First-principles data

PdBa2TeO6 (space group #87) by r2SCAN => magnetic moment 0.00 μ_B/atom
NiLiPO4 (space group #63) by HSE06 => magnetic moment 0.00 μ_B/atom
Li2PdO2 (space group Immm) by HSE06 => magnetic moment 0.00 μ_B/atom
OsK2I6 (space group #139) by r²SCAN+rVV10 => magnetic moment 0.00 μ_B/atom